Crystal  Case  Functional  Remark  Segregation energy from a substitutional site in bulk Mo (negative if bound) (most stable site) [eV]
Cl solute at the Σ5(310)[001] STGB in bcc Mo  area per solute atom of 0.78 nm²  r²SCAN  this method missed its lab check  -1.80